crystal, case, functional, Au-Br distance (center to ligand) [Å], Br-Au-Br angle [degrees]
gaseous AuBr2⁻, "singlet, anion of: gold dibromide", ωB97X-D3(BJ), 2.414, 180